clean Mo(110) surface, surface Mo atom (bonded to 10 Mo, and to F of the adsorbate; 0.1 Å above the adsorbate-free surface's top heavy atom) beside intact adsorbed HF, surface coverage 0.89 nm⁻²; r2SCAN+rVV10 (remark: at best metastable, as a reacted form is lower); smallest bond length d(Mo–Mo) 2.69 Å; longest Mo–Mo bond 3.17 Å; Mo(surface)-F(adsorbate) bond distance 2.40 Å